DFT (r2SCAN) gives an aluminum dangling bond with three N neighbours plus an added O atom, near the interface of Si3N4 grown on the polar faces of Al0.25Ga0.75N (0.7 Å into the Al0.25Ga0.75N from interface 1, the metal face, (0001), of Al0.25Ga0.75N against Si3N4) (remark: one site in one model; the site was built around H, so may be tight; a lower structure may be missing; the passivant also bonds to other atoms; the defect moves or rebonds away from this site; not checked against measurements) a passivation reaction energy (negative if exothermic) exchanging atoms with O2 molecules (Fermi level at mid-gap of Al0.25Ga0.75N) of -5.21 eV and a passivation reaction energy (negative if exothermic) from H2O, releasing H2 (Fermi level at mid-gap of Al0.25Ga0.75N) of -2.72 eV.